Computed values

PBEsol+D3(BJ) run on CdCl2-type MgCl2, +3% (0001) biaxial strain, out-of-plane dimension fixed finished: strain-induced change in total energy = 8.821 meV atom⁻¹, average in-plane normal stress (+ tensile, − compressive) = 2.531 GPa
PBEsol+D3 run on MgZn3O4 (magnesium zinc oxide) [P3m1], -0.5% biaxial strain parallel to (0001) finished: strain-induced change in total energy = 0.473 meV atom⁻¹, average in-plane normal stress (+ tensile, − compressive) = -1.276 GPa